DFT results

Calculations on gaseous LaF3⁺ (doublet, cation of: lanthanum trifluoride) with ωB97X-D3(BJ) yield a shortest distance from the central lanthanum atom to a ligand fluorine atom of 2.055 Å, a longest La–F distance from the central atom to a ligand of 2.272 Å, a minimum F-La-F angle of 51 ° and a widest F–La–F angle of 113 °.